Calculated properties

amorphous HfF4, reaction Hf* + 4 F* + 3 HBr(g) → Hf vacancy + HfFBr3(g) + 3 HF(g) at a top Hf atom (originally bonded to 6 F), 1.39 nm² cell
functional: rev-vdW-DF2//r2SCAN+rVV10
remark: r2SCAN+rVV10 missed its lab check on which materials etch; one site of one small amorphous model
ΔE_overall per atom removed: 2.89 eV

bare TiN(100) versus amorphous SiO₂ with 4.1 OH per nm², initial uptake of bis(cyclopentadienyl)dihydridomolybdenum with no inhibitor, 10 Pa precursor partial pressure
functional: transition-state theory on r2SCAN+rVV10 (no better than guessing on published processes)
remark: this method missed its lab check on sticking probabilities; first steps on ideal surfaces, not a film's selectivity; one patch of a glass that a learned potential made; the limits are for a further step that takes 1 s or no time; the slab has a lower form; this approach missed its lab check on selectivity; uptake on SiO2 may be too high; uptake on TiN(100) may be too high
lower limit of lg(r_TiN(100)/r_SiO₂) at 150 °C: 0.0
lower limit of lg(r_TiN(100)/r_SiO₂) at 250 °C: 4.7
upper limit of lg(R_TiN(100)/R_SiO₂) at T = 150 °C: 7.5
upper limit of lg(R_TiN(100)/R_SiO₂) at T = 250 °C: 6.9